Computed values

(10-10) GeHfO4 surface [P63mc], slab thickness = 5.2 Å by r2SCAN -> avg. NN distance r_NN 1.767 Å, film thickness measured between the outermost atomic centers 4.605 Å
VO2 (vanadium(IV) oxide) [Pnma], (001) face, slab thickness = 12.6 Å by PBEsol -> avg. NN distance r_NN 1.802 Å, film thickness measured between the outermost atomic centers 11.18 Å, shortest interatomic distance 1.754 Å
ZrSnS2Se2 [Pm], sheet, 1 layer by PBE+D3(BJ) -> avg. NN distance r_NN 2.581 Å, vertical distance between the top and bottom atoms 3.134 Å, a 3.670 Å, unit-cell parameter b 6.578 Å
(11-20) ZrNbCN surface [P3m1], slab thickness = 6.2 Å by PBEsol -> avg. NN distance r_NN 2.102 Å, film thickness measured between the outermost atomic centers 4.756 Å, shortest interatomic distance 2.029 Å
BiSbTe3 [R3m], nanosheet, 3L by PBE+D3(BJ) -> avg. NN distance r_NN 3.058 Å, vertical distance between the top and bottom atoms 27.66 Å, average spacing between neighboring layers 10.10 Å
TaW2 [Fmmm], (001) surface, 6.8 Å film by PBEsol -> avg. NN distance r_NN 2.738 Å, film thickness measured between the outermost atomic centers 4.458 Å, shortest interatomic distance 2.738 Å
(010) ordered Hf0.5Zr0.5O2 surface [Pmmn], slab thickness = 5.4 Å by PBEsol -> avg. NN distance r_NN 2.062 Å, film thickness measured between the outermost atomic centers 3.785 Å, shortest interatomic distance 2.030 Å
(100) PdNiGe2 surface [Pmn21], slab thickness = 7.0 Å by PBEsol -> avg. NN distance r_NN 2.362 Å, film thickness measured between the outermost atomic centers 5.131 Å, shortest interatomic distance 2.284 Å
(11-20) Ti2Pt2GeSi surface [R3m], slab thickness = 4.2 Å by PBEsol -> avg. NN distance r_NN 2.440 Å, film thickness measured between the outermost atomic centers 2.312 Å, shortest interatomic distance 2.394 Å
(100) CsCNS surface [Pnma], slab thickness = 7.9 Å by r2SCAN -> avg. NN distance r_NN 1.795 Å, film thickness measured between the outermost atomic centers 7.594 Å, shortest interatomic distance 1.185 Å
(100) MnFeGaBi surface [Pmn21], slab thickness = 4.1 Å by PBEsol -> avg. NN distance r_NN 2.530 Å, film thickness measured between the outermost atomic centers 3.462 Å, shortest interatomic distance 2.468 Å
(110) ScTaMnCo surface [P4mm], slab thickness = 8.6 Å by PBEsol (remark: doubtful) -> avg. NN distance r_NN 2.506 Å, film thickness measured between the outermost atomic centers 6.888 Å, shortest interatomic distance 2.430 Å
(100) TiGeSb surface [P4/nmm], slab thickness = 9.2 Å by PBEsol -> avg. NN distance r_NN 2.696 Å, film thickness measured between the outermost atomic centers 7.426 Å, shortest interatomic distance 2.594 Å
gamma-gallium monoselenide, nanosheet, 4L by PBE+D3(BJ) -> avg. NN distance r_NN 2.467 Å, vertical distance between the top and bottom atoms 28.64 Å, average spacing between neighboring layers 7.936 Å
K3P (tripotassium phosphide) [P63/mmc], (0001) face, slab thickness = 9.7 Å by LDA -> avg. NN distance r_NN 3.220 Å, film thickness measured between the outermost atomic centers 8.186 Å, shortest interatomic distance 3.165 Å
(100) WTiO4 surface [Imm2], slab thickness = 8.0 Å by PBEsol -> avg. NN distance r_NN 1.822 Å, film thickness measured between the outermost atomic centers 6.887 Å, shortest interatomic distance 1.757 Å